[r2SCAN+rVV10] Ce-substituted Hf0.5Zr0.5O2 with the tetragonal P42/nmc structure and an Ce cation fraction of 9.38%, unstressed, disorder represented by a single Zr15Hf14Ce3O64 quasirandom cell (remark: this method missed its lab check): E − E_Pca2_1 = 31.3 meV per formula unit
[LDA] tetragonal (P42/nmc) ZrO2 with Al on 12.5% of the cation sites and compensating vacancies on 3.12% of the O sites, stress-free, one quasi-random Zr28Al4O62 cell (remark: the same calculation in r2SCAN+rVV10 missed its lab check; the polar phase is strongly distorted; the tetragonal cell is distorted, and is tetragonal only on average): E − E_Pca2_1 = -40.7 meV per formula unit
[LDA] Sc,Ta co-doped antipolar orthorhombic Pbca Hf0.5Zr0.5O2 with 3.12% Sc and 3.12% Ta on the cation sites, unstressed, disorder represented by a single Hf15Zr15ScTaO64 quasirandom cell (remark: not checked against measurements): E − E_Pca2_1 = -15.9 meV per formula unit
[PBEsol] monoclinic Hf0.5Zr0.5O2 of space group P21/c doped with Al at a 12.5% cation-site fraction and F at a 6.25% anion-site fraction, unstressed, disorder represented by a single Hf14Zr14Al4O60F4 quasirandom cell (remark: not checked against measurements; a more distorted form of the stress-free polar phase is lower): E − E_Pca2_1 = -56.3 meV per formula unit